tetragonal MgY4Rh5 (space group P4/mmm), V_Rh^× (site 1 of 3), supercell size: 40 atoms, reference: pure elements; LDA (remark: doubtful: it includes the strain energy of another functional's geometry); energy of formation 1.8 eV
tetragonal PdAu6Cu (space group P4/mmm); r2SCAN+SOC; mean density of states in a window of roughly ±0.4 eV centred on EF 0.311 states/eV per atom